Simulation summary

| Compound | Case | Method | Remark | Ga 1s binding energy shift in the initial-state approximation, relative to the Ga mean in the pristine film [eV] | Initial-state ΔBE(Ga 1s) vs. the same atom without the defect [eV] |
|---|---|---|---|---|---|
| amorphous phase of In-Ga-Zn-O with 1:1:2 cation stoichiometry | Ga atom (with a share of the trapped electrons; neighbours O at 1.92, 1.94 and 1.95 Å; nearest metal Zn at 2.51 Å; 1.69 Å from the defect) at an O vacancy holding one H (charge -1; as H on metal; the missing O was bonded to 1 Ga and 2 Zn; nearest metals Zn at 1.6 Å, Ga at 1.7 Å, Zn at 2.1 Å, Zn at 3.2 Å and Ga at 3.3 Å) | r2SCAN | not checked against measurements; a learned potential made the glass; it may ionize in a larger cell; metals trap two of the electrons, and in HSE06 such forms are almost never as stable as charge +1; without the cell's charged background, about 0.2 eV higher per unit of positive charge; with the core hole its sign may differ | -0.27 | -0.17 |
| amorphous In-Ga-Zn oxide (In:Ga:Zn = 2:1:1) | Ga atom (bonded to 4 O; 3.75 Å from the defect) (the higher in shift of 2 such) at an O vacancy holding one H (charge -1; as H on metal; the missing O was bonded to 2 In and 1 Ga; nearest metals In at 2.0 Å, In at 2.1 Å, Ga at 2.1 Å, Zn at 2.7 Å and Zn at 3.2 Å) | r2SCAN | not checked against measurements; a learned potential made the glass; it may ionize in a larger cell; metals trap two of the electrons, and in HSE06 such forms are almost never as stable as charge +1; without the cell's charged background, about 0.2 eV higher per unit of positive charge; with the core hole its sign may differ | 0.38 | 0.06 |
| In-Ga-O in the amorphous phase (In:Ga at. ratio 1:5) | Ga atom (bonded to 4 O; 2.97 Å from the defect) at interstitial H (charge -1; as H on metal; nearest metals Ga at 1.6 Å, Ga at 2.1 Å, In at 2.9 Å, Ga at 3.0 Å and Ga at 3.0 Å) | r2SCAN | not checked against measurements; a learned potential made the glass; usually not the lowest form at this charge; without the cell's charged background, about 0.2 eV higher per unit of positive charge; with the core hole its sign may differ | -0.12 | -0.01 |
| amorphous phase of In-Ga-Zn-O with 1:4:1 cation stoichiometry | Ga atom (bonded to 4 O; 3.95 Å from the defect) at an O vacancy holding one H (charge +1; as H on metal; the missing O was bonded to 2 Ga and 1 Zn; nearest metals Ga at 1.7 Å, Ga at 2.2 Å, Zn at 2.7 Å, Ga at 2.9 Å and Ga at 3.5 Å) | r2SCAN | not checked against measurements; a learned potential made the glass; without the cell's charged background, about 0.2 eV higher per unit of positive charge; with the core hole its sign may differ | 0.20 | 0.01 |
| amorphous phase of In-Ga-Zn-O with 1:3:6 cation stoichiometry | Ga atom (bonded to 4 O; 3.81 Å from the defect) at interstitial H (charge -1; as a hydroxyl; nearest metals Ga at 2.5 Å, Zn at 2.7 Å, Ga at 2.8 Å, Zn at 2.9 Å and In at 2.9 Å) | r2SCAN | not checked against measurements; a learned potential made the glass; metals trap two of the electrons, and in HSE06 such forms are almost never as stable as charge +1; includes a lasting rearrangement of the glass; without the cell's charged background, about 0.2 eV higher per unit of positive charge; with the core hole its sign may differ | 0.24 | 0.17 |
| amorphous phase of In-Ga-Zn-O with 1:2:1 cation stoichiometry | Ga atom (bonded to 5 O; to 4 O without the defect; 3.02 Å from the defect) at an O vacancy with one H 3.9 Å away (charge -1; as H on metal; the missing O was bonded to 1 In and 2 Ga; the metals nearest to the vacant site are In at 1.4 Å, Ga at 1.7 Å, Zn at 2.2 Å, Ga at 2.8 Å and Zn at 3.6 Å) | r2SCAN | not checked against measurements; a learned potential made the glass; metals trap two of the electrons, and in HSE06 such forms are almost never as stable as charge +1; without the cell's charged background, about 0.2 eV higher per unit of positive charge; with the core hole its sign may differ | 0.00 | 0.18 |
| Ga-Zn-O in the amorphous phase (Ga:Zn at. ratio 5:1) | Ga atom (bonded to 4 O; 3.82 Å from the defect) at an O vacancy with one H 4.0 Å away (charge +1; as H on metal; the missing O was bonded to 3 Ga; the metals nearest to the vacant site are Ga at 1.7 Å, Ga at 2.1 Å, Ga at 2.4 Å, Ga at 3.0 Å and Ga at 3.4 Å) | r2SCAN | not checked against measurements; a learned potential made the glass; includes a lasting rearrangement of the glass; without the cell's charged background, about 0.2 eV higher per unit of positive charge; with the core hole its sign may differ | -0.25 | -0.05 |
| Ga-Zn-O in the amorphous phase (Ga:Zn at. ratio 1:5) | Ga atom (bonded to 4 O and 1 H; to 4 O without the defect; 1.84 Å from the defect) at an O vacancy holding one H (charge -1; as H on metal; the missing O was bonded to 1 Ga and 3 Zn; nearest metals Ga at 1.6 Å, Zn at 1.8 Å, Zn at 2.1 Å, Zn at 2.7 Å and Ga at 3.2 Å) | r2SCAN | not checked against measurements; a learned potential made the glass; metals trap two of the electrons, and in HSE06 such forms are almost never as stable as charge +1; without the cell's charged background, about 0.2 eV higher per unit of positive charge; with the core hole its sign may differ | 0.01 | -0.15 |